DFT results

Formula, Space group, Functional, Remark, Mixing energy relative to ZrB2 and ScB2 in the P6/mmm structure [meV atom⁻¹]
Zr2ScB6, R-3m, TPSS, doubtful: it includes the strain energy of another functional's geometry, -8.692